ωB97M-V//r2SCAN+rVV10 gives the ligand transfer F* + GeCl4 → Cl* + GeFCl3, which hands Cl to a top Hf atom (originally bonded to 6 F) on HfF4 (100) surface (periodic surface cell, 1.52 nm² in area) (remark: r2SCAN+rVV10 missed its lab check on barriers) an activation barrier (from the adsorbed state) of 0.73 eV, a transition-state energy (relative to the separated reactants) of 0.07 eV, a reverse barrier (from the adsorbed products) of 0.50 eV and an overall barrier (largest rise from any state to a later one, desorption included) of 0.98 eV.
ωB97M-V//ωB97X-D3(BJ) predicts that the gas-phase ion-pair formation e⁻ + BF3(NCMe) → BF3⁻ + MeCN⁺ + e⁻ (NCMe: acetonitrile) (remark: not checked against measurements) has a thermochemical threshold energy at 0 K of 12.76 eV.
PBEsol on r2SCAN geometries predicts that the recoil ejection of O from the surface of amorphous SiO2 with 1.4 free OH per nm² (kick along the outward normal to the O atom, which has 2 O-Si bonds to the surface and lies 0.64 Å below the highest atom, 1.45 nm² cell at 0 K) (remark: not checked against measurements; a learned potential made the glass) has a frozen-atom removal energy (to take neutral O far away with every atom frozen) of 9.47 eV.
transition-state theory on rev-vdW-DF2//r2SCAN+rVV10 gives the reaction Cl* + H* → HCl(g) (recombinative desorption) at neighbouring atoms of two dimers in one row (Si-Cl and Si-H) on otherwise H-covered Si(001)-2×1, with one C atom just under the site (2.36 nm² cell) (remark: r2SCAN+rVV10 missed its lab check on barriers; the products lie above the transition state; the saddle may be that of another motion) a log10 of the rate constant of crossing the barrier in s⁻¹ (400 °C) of -7.0, a log10 of the rate constant of crossing the barrier in s⁻¹ (600 °C) of -2.2, a log10 of the rate constant of crossing the barrier in s⁻¹ (800 °C) of 0.7 and a log10 of the rate constant of crossing the barrier in s⁻¹ (1000 °C) of 2.8.
DFT (r2SCAN) gives the (411) twin boundary in rutile TiO2 (remark: not checked against measurements; may depend on the cell's size; a lower structure may exist; the boundary is a wide layer) a work of separation to the crystal's plain, relaxed faces of 1.09 J/m².
rev-vdW-DF2 predicts that the reaction AlH* → Al* + H* on Al-terminated θ-CuAl2(001) has a Al-H distance in the transition state (breaking bond) of 2.84 Å, a magnitude of the transition state's imaginary frequency (rigid slab) of 295 cm-1, a net Bader charge on the adsorbate in the transition state of -0.58 e and a zero-point correction to the forward barrier of -0.06 eV.
r2SCAN molecular dynamics gives the recoil ejection of HfF from the surface of fluorinated monoclinic HfO2(001), with 7.6 bridging F per nm² (kick along the outward normal to the group HfF as a whole with ligands that it shared with its neighbours, which has 4 Hf-O, 1 Hf-F and 1 F-Hf bonds to the surface and whose Hf lies 1.13 Å below the highest atom, 1.06 nm² cell at 0 K, one trajectory after a recoil of 14.26 eV) (remark: may be off, as the trajectory didn't conserve energy well) a gain in potential energy (at 15.18 fs) of 1.94 eV, a gain in potential energy (at 31.57 fs) of 3.94 eV, a gain in potential energy (at 49.51 fs) of 5.93 eV, a gain in potential energy (at 69.26 fs) of 8.45 eV, a gain in potential energy (at 98.45 fs) of 9.51 eV and a gain in potential energy (at 137.65 fs) of 9.58 eV.
optB88-vdW//rev-vdW-DF2 gives Ru(PF3)5_ads on ruthenium (0001) (remark: the same calculation in rev-vdW-DF2 missed its lab check) an adsorption energy (negative if bound) of -0.74 eV and a formation energy (against Ru(s), HF(g), PH3(g) and H2(g)) of -10.76 eV.
hybrid DFT (HSE06) gives magnesium substituting for scandium (MgSc) in cubic Sc2O3 (most stable geometry for each charge state) (remark: not checked against measurements) a relaxation volume (charge -1, Fermi level at the valence band top) of -0.8 Å³, a relaxation volume (charge -1, Fermi level at the conduction band bottom) of -2.1 Å³, a slope of the formation energy with tensile biaxial strain in the (001) plane (charge -1, Fermi level at the valence band top) of 10 meV/%, a slope of the formation energy with tensile strain under uniaxial stress along [110] (charge -1, Fermi level at the valence band top, minimum over orientations) of -1 meV/% and a slope of the formation energy with tensile strain under uniaxial stress along [110] (charge -1, Fermi level at the valence band top, maximum over orientations) of 9 meV/%.
PBE0-D3(BJ) predicts that the gas-phase reaction BiF3 + H2O → BiF2(OH) + HF has a magnitude of the transition state's imaginary frequency of 461 cm-1, a O-H distance in the transition state (breaking bond) of 1.145 Å, a Bi-F distance in the transition state (breaking bond) of 2.365 Å, a F-H distance in the transition state (forming bond) of 1.210 Å and a Bi-O distance in the transition state (forming bond) of 2.188 Å.
r2SCAN ΔSCF predicts that C on O's site next to a vacancy of O in beta-Ga2O3 (C2/m) (charge +2, on the O site with 4 Ga at 1.87 to 2.08 Å and the O site with 3 Ga at 1.84 to 1.94 Å, atom: C with 1 O at 1.57 Å and 3 Ga at 1.94 to 2.00 Å, part of the defect) (remark: such values missed their lab check; less sure, as charge may have moved towards the hole) has a core-level C 1s binding-energy shift (relative to interstitial C at charge +4) of -7.32 eV and a final-state (screening) part of the C 1s shift (relative to interstitial C at charge +4) of -1.00 eV.
HSE06+rVV10 on r2SCAN+rVV10 geometries gives one Fe atom on free-standing monolayer h-BN with a six-atom hole (one ring) whose 6 rim atoms each carry one H (remark: the same calculation in r2SCAN+rVV10 missed its lab check) a binding energy (at its deepest site, against the free atom, positive if bound) of 0.18 eV and an energy relative to an adatom on the pristine sheet (at its deepest site) of -0.19 eV.
ωB97M-V//ωB97X-D3(BJ) gives the gas-phase dissociation SnF(dmamp)⁻ (rearranged) → SnF + dmamp⁻ (dmamp: 1-dimethylamino-2-methyl-2-propoxo) (remark: not checked against measurements) a dissociation energy at 0 K of 2.56 eV.
hybrid DFT (HSE06) gives fluorine substituting for oxygen (FO) in zircon-type HfSiO4 (charge 0, spin 1/2, about Cs symmetry, nucleus: Hf with 8 O at 2.11 to 2.26 Å, 4.82 Å from the atom with the most spin) (remark: this charge is never the stable one) a net spin on the atom (in its Voronoi cell) of 0.012 electrons, a net s spin on the atom (in its PAW sphere) of 0.001 electrons, a net p spin on the atom (in its PAW sphere) of 0.001 electrons and a net d spin on the atom (in its PAW sphere) of 0.011 electrons.
transition-state theory on ωB97M-V//r2SCAN+rVV10 predicts that MoOCl4 adsorbed on native oxide of tungsten, modeled as amorphous WO3 with 4.1 OH per nm² (at a gas pressure of 10 Pa, in a 1.46 nm² simulation cell) (remark: not checked against measurements; one patch of a glass that a learned potential made) has a log10 of the equilibrium fractional coverage by the intact molecule, ignoring reactions (250 °C) of -4.0.
harmonic transition-state theory on r2SCAN+rVV10//rev-vdW-DF2 predicts that the dissociation of MoOBr2* into MoBr2* and O* on Si-terminated hexagonal MoSi2(10-11) (remark: the same calculation in rev-vdW-DF2 missed its lab check on barriers) has a log10 of the forward rate constant in s⁻¹ (200 °C) of 2.9, a log10 of the forward rate constant in s⁻¹ (300 °C) of 4.7, a log10 of the forward rate constant in s⁻¹ (400 °C) of 5.9 and a log10 of the backward rate constant in s⁻¹ (300 °C, per site at unit coverages) of 5.2.
r2SCAN with semicore states predicts that a Ga atom (bonded to 4 O at 1.80 to 1.96 Å) in reduced-density amorphous InGaZnO4 (ρ = 5.53 g cm⁻³) (no defects, quench #3) (remark: such values missed their lab check; a learned potential made the glass) has a quadrupole coupling C_Q of ⁷¹Ga of 19.5 MHz.
r2SCAN+rVV10 gives a bilayer of H-MoSTe (S-Mo-Te from the bottom) on MoSe2 in AbA BaB stacking (sites lettered from the bottom, anions in capitals, strained to a common lattice) (remark: not checked against measurements) an interlayer spacing between the facing atomic planes of 3.162 Å, an electrostatic potential step (vacuum above minus below) of 1452.0 mV, an interlayer shear mode of rigid layers of 16.0 cm-1, an interlayer breathing mode of rigid layers of 30.7 cm-1 and an electron transfer from the lower layer to the upper of 2.58 ×10¹² cm⁻².
harmonic transition-state theory on rev-vdW-DF2 predicts that the reaction Co(CO)3(NO)* → Co(CO)2(NO)* + CO* on Al/Co-terminated CoAl(110) (remark: this method missed its lab check on barriers) has a log10 of the forward rate constant in s⁻¹ (200 °C) of 10.3, a log10 of the forward rate constant in s⁻¹ (300 °C) of 10.6, a log10 of the forward rate constant in s⁻¹ (400 °C) of 10.8, a log10 of the backward rate constant in s⁻¹ (300 °C, per site at unit coverages) of -2.3 and a log10 of the reaction probability per collision from the gas (300 °C) of 0.0.
B2GP-PLYP-D3(BJ)//ωB97X-D3(BJ) gives gaseous Nb(NtBu)Cl2 (name: (tert-butylimido)dichloroniobium) (remark: not checked against measurements) a vertical ionization energy of 7.86 eV, an adiabatic ionization energy of 7.42 eV and a vertical electron affinity of 1.26 eV.
scalar-relativistic ωB97M-V gives an isolated pair of neutral Li and Ge atoms (lowest electronic state found, head-on collision, by centre-of-mass energy) (remark: not checked against measurements) a distance of closest approach (at 1 eV) of 1.657 Å, a distance of closest approach (at 3 eV) of 1.510 Å, a distance of closest approach (at 10 eV) of 1.196 Å, a distance of closest approach (at 30 eV) of 0.910 Å, a distance of closest approach (at 100 eV) of 0.654 Å and a distance of closest approach (at 300 eV) of 0.4503 Å.
RPBE gives diffusion of the Si self-interstitial along the coincidence interface of Si-terminated CoSi2(111) with bcc Ta(110) (matched at 5:8 surface cells, rotated by 24.7°, Ta strained by 0.5% and -1.5%) (remark: the same calculation in r2SCAN missed its lab check; an idealized interface; metastable, as the host can rebuild around the defect; the defect's lowest form includes an antisite, and might come apart) a migration barrier (along [-101]) of 0.38 eV, a migration barrier (along [1-21]) of 0.38 eV, a migration barrier in the easiest direction minus the bulk's of -2.23 eV and a migration barrier in the easiest direction minus the bulk's, plus the segregation energy of -2.64 eV.
RPBE//rev-vdW-DF2 predicts that Si2H6(a) → 2 SiH3(a) over Cu(111) (remark: it probably has a faster way to split) has an energy of the transition state relative to the gas-phase reactant of 0.12 eV.
rev-vdW-DF2 predicts that a parallel bilayer of Bi2Se3 on InSe sliding from AbbA BcAbC to AbbA CaBcA stacking (registry given bottom first, anions in caps, strained to a shared lattice constant a) (remark: not checked against measurements) has a lattice constant of 4.094 Å, a change in the electrostatic potential step (vacuum above minus below) of 20.2 mV and a switchable 2D polarization (half the magnitude of the change in the vertical dipole per area) of 0.089 pC/m.
RPBE on rescaled r2SCAN geometries gives S trapped at a vacancy of Ti in TiAl (P4/mmm) (S next to 4 Ti and 8 Al) (remark: not checked against measurements; run without spin, though r2SCAN would give the crystal moments) a binding energy of interstitial S to the vacancy (positive if they attract, without zero-point energy) of 2.04 eV and a binding energy of interstitial S to the vacancy (positive if they attract, with zero-point energy from r2SCAN) of 2.07 eV.
rev-vdW-DF2 gives one Mg atom in Al(111) (substitutional site, top surface layer) (remark: this method missed its lab check on pure metals) a substitution energy (Mg taken from solid Mg, Al returned to solid Al) of -0.23 eV and a segregation energy (from the like site 4.7 Å deep, negative if this site is favored) of -0.29 eV.
rev-vdW-DF2 gives the reaction Ti(N(CH3)2)* + H* → Ti* + HN(CH3)2* on Al-terminated Al3Ti(110) a Ti-N distance in the transition state (breaking bond) of 2.33 Å, a N-H distance in the transition state (forming bond) of 1.26 Å, a magnitude of the transition state's imaginary frequency (rigid slab) of 1104 cm-1, a net Bader charge on the adsorbate in the transition state of 0.10 e and a zero-point correction to the forward barrier of -0.01 eV.
HSE06 on r2SCAN geometries predicts that an H atom (neighbours Ga at 1.69 Å (which has 4 O), Zn at 1.85 Å (4 O), Zn at 1.87 Å (5 O); nearest O at 2.23 and 2.33 Å) at an O vacancy holding one H (charge -1; as H on metal; the missing O was bonded to 1 Ga and 3 Zn; nearest metals Ga at 1.6 Å, Zn at 1.6 Å, Ga at 2.0 Å, Ga at 3.2 Å and Ga at 3.3 Å) in non-crystalline In–Ga–Zn oxide with [In]:[Ga]:[Zn] = 1:3:2 (remark: such values missed their lab check, which had only other elements; a learned potential made the glass; it may ionize in a larger cell; metals trap two of the electrons, and in HSE06 such forms are almost never as stable as charge +1) has a quadrupole coupling C_Q of ²H of -0.041 MHz and a field-gradient asymmetry η of 0.52.
DD-PBE0 on HSE06 geometries gives the gold–aluminum complex (AuSi–AlSi) in Si (charge -1, spin 1/2, about Cs symmetry, nucleus: Si with 3 Si at 2.32 to 2.36 Å and 1 Au at 2.36 Å, 4.11 Å from the atom with the most spin) a net spin on the atom (in its Voronoi cell) of 0.008 electrons.
PBE0-D3(BJ)//ωB97X-D3(BJ) predicts that the gas-phase dissociative electron attachment e⁻ + NbBr → Nb⁻ + Br (remark: not checked against measurements; includes a large, rough spin-orbit shift; an atom's spin-orbit lowering may be too small) has a thermochemical threshold energy at 0 K of 3.37 eV.
HSE06 on r2SCAN geometries gives In2O3:Ta (Ia-3, 6.25% of In sites, [Ta] = 1.9×10²¹ cm⁻³) (ordered array of neutral impurities, 6 nearest-neighbor O, pure host's r2SCAN lattice, local symmetry 2, spin-orbit coupling neglected) (remark: this method missed its lab check; another form is close in energy, and other methods may prefer it; the band is ill-defined at some k-points; the mass is rough, as the band is strongly mixed) an optical effective mass of the electrons of 0.847 m_e and a unscreened plasma energy of 2.49 eV.
LC-ωPBE-D3(BJ)/SMD//B3LYP-D4 predicts that the aqueous cleavage of the In-O bond of In(OH)2(H2O)-OZn(OH)(H2O)2 (a cluster model of an oxide of In, Ga, Zn or Sn, such as IGZO or ITO) by H3PO4 (3 additional explicit waters, etchant concentration 1 mol/L, via initial coordination of the entering group to the metal) (remark: this method missed its lab check; includes the metal's uptake of water; the metal may hold too few waters; forms with a further bridge, which can be much lower, were left out) has a Gibbs energy of the reactant complex relative to the separated reactants (25 °C) of -51.1 kJ/mol, a Gibbs energy of the first transition state relative to the separated reactants (In-O forms, 25 °C) of -24.4 kJ/mol, a Gibbs energy of the first intermediate relative to the separated reactants (with the bond whole and a new group other than water on the metal, 25 °C) of -68.6 kJ/mol, a Gibbs energy of the second intermediate relative to the separated reactants (with the bond whole and a new group other than water on the metal, 25 °C) of -54.9 kJ/mol, a Gibbs energy of the third transition state relative to the separated reactants (In-O breaks, 25 °C) of -47.1 kJ/mol and a Gibbs energy of the product complex relative to the separated reactants (25 °C) of -57.2 kJ/mol.